Computed values

We ran DFT-LDA on F (space group R3̄m) (at 1 GPa) and found that its lowest optical phonon frequency at Γ (imaginary shown as negative) is 32.44 1/cm.
When Cd₅SSe₄ (space group I4̄m2) is calculated with DFT-LDA, the me* is 0.05 m_0.
When Cu₂Pt₃Sr (space group P6/mmm) is calculated with AM05, the heat of formation is -0.47 eV/atom.
When RuMoCr (space group Imma) is calculated with DFT (PBEsol), the mean atomic volume is 13.6 Å³/atom.
When SnGeP₂ (space group I4̄2d) is calculated with r2SCAN meta-GGA, the heat of formation is 0.18 eV/atom.
We ran r2SCAN meta-GGA on PbZrO₄ (space group I4̄m2) and found that its calculated minimum vertical band gap is 2.373 eV.
We ran rVV10 on NbOClBr₂ (space group C2) (-0.8% uniaxial strain along [100]) and found that its energy relative to the unstrained structure is 0.134 meV per atom and its uniaxial stress σ (positive in tension) is -0.219 GPa.
We ran DFT (PBEsol) on Cu₂PtMg (space group P4/mmm) (remark: without LO-TO splitting) and found that its highest optical phonon frequency at Γ is 316 1/cm.